Calculated properties

## Si-precovered Mo(110) (16.9 Si per nm²) with adsorbed N2, supercell area of 1.12 nm²
rev-vdW-DF2 results
d(N–N) in the adsorbate: 1.10 Å

## N2(ads) on CoSi2(111) with Si termination and a precoverage of 16.1 Si/nm², supercell area of 1.12 nm²
rev-vdW-DF2 results
d(N–N) in the adsorbate: 1.10 Å